Q: What does PBEsol give for Pd6 cluster on freestanding monolayer MoS2 with one in 16 top S atoms missing (most stable configuration found, no reaction with the surface) (remark: the same calculation in r2SCAN+rVV10 missed its lab check)?
A: The excess energy per atom relative to the bulk metal is 0.98 eV and the per-atom atomisation energy of the adsorbed cluster into gas-phase atoms, leaving the clean slab is 3.47 eV.

Q: What does r²SCAN+rVV10 give for a 6-atom Pd cluster on TiN(111), with a full layer of O in the places of the next N (lowest form found, unreacted with the surface) (remark: this method missed its lab check; this method wrongly makes the bulk metal magnetic; an idealized termination)?
A: The excess energy per atom relative to the bulk metal is 1.74 eV.

Task: estimate the r²SCAN+rVV10 result for Mo_2/m-ZrO2(-111) (clean surface) (most stable configuration found, no reaction with the surface) (remark: this method missed its lab check).
Answer: excess energy per atom relative to the bulk metal 3.31 eV and per-atom atomisation energy of the adsorbed cluster into gas-phase atoms, leaving the clean slab 2.68 eV